With DFT-r2SCAN, we obtain for a (110)-oriented surface of Hf-Zr-Ag compound HfZr₂Ag in P4/mmm, no. 123 (4.4 Å film) a mean nearest-neighbour distance of 2.874 Å, a distance between the top and bottom atomic planes of the slab of 2.137 Å and a shortest interatomic distance d_min of 2.853 Å.
With HISS+SOC, we obtain for the (100) surface of ZrNiCuSi2 in I-4m2 (3.7 Å film) a WF of 3.97 eV.
Calculations on SrHN in I4mm with DFT-r2SCAN yield a volume of 14.3 Å³ per atom.
With DFT-r2SCAN, we obtain for the Zr-Au-In compound Zr₄AuIn₃ in P4/mmm, no. 123 a lattice parameter a of 3.142 Å and a c of 17.27 Å.
With DFT-r2SCAN, we obtain for Al₄N₂PAs in Cm, no. 8 a volume of 15.4 Å³ per atom.
Calculations on a neutral Rh vacancy (8-fold site) in Ru2Rh3CoAl6 in I4/mmm (24-atom cell) with DFT-r2SCAN yield an average outward relaxation of the first-neighbor shell around the defect of -0.037 Å and a maximum host-atom displacement Δr_max of 0.037 Å.
Calculations on Zr3TaSi2 in Fmm2 with DFT (LDA) yield an electronic density of states near the Fermi level (within about 0.4 eV) of 0.482 states/eV per atom.
Calculations on the neutral H interstitial in ordered Ge₀.₅Si₀.₅O₂ in I4₁md, no. 109 (48-atom cell) with DFT-r2SCAN yield a computed largest energy gap near the Fermi level of 4.006 eV and a computed energy gap between occupied and unoccupied states of 0.000 eV.
Calculations on the Ta-Mo-Ni-Al compound TaMoNiAl in F4̄3m, no. 216 with DFT-PBEsol yield an enthalpy of formation of -0.15 eV per atom.
Calculations on a neutral Ta-on-Hf antisite defect (site 1 of 3) in Hf-Ta-Ru compound Hf₅TaRu₆ in Immm, no. 71 (24-atom cell, from the pure elements) with vdW-DF-cx (remark: doubtful: it includes the strain energy of another functional's geometry) yield an energy of formation of 1.14 eV.
With r²SCAN+rVV10+SOC, we obtain for Sr substituting for Ba in BaTa4O6 in P4/mmm (1 in 4) a ΔE_sub of 0.29 eV.
Calculations on Al₂Cu₂Se₃Te in C2, no. 5 with DFT-PBEsol yield a computed largest energy gap near the Fermi level of 0.848 eV and a computed energy gap between occupied and unoccupied states of 0.848 eV.